Computed values

AlN (P63mc) with Se on 1.39% of the N sites (6.7×10²⁰ cm⁻³), periodic array of neutral dopants, at the undoped r2SCAN lattice, site symmetry m, no spin-orbit coupling by DFT (r2SCAN) (remark: not checked against measurements) -> calculated average majority-spin in-gap impurity band energy relative to the VBM 3.89 eV, calculated in-gap impurity band minimum above the VBM (majority spin) 3.79 eV, calculated upper edge of the majority-spin impurity band in the gap, measured from the valence band maximum 3.93 eV, occupation of the spin-up (majority) impurity band in the bandgap 100 %, weight of the majority-spin in-gap impurity states on the Se site 0.0 %, fraction of the majority-spin in-gap impurity band localized on the nearest neighbors of Se 23 %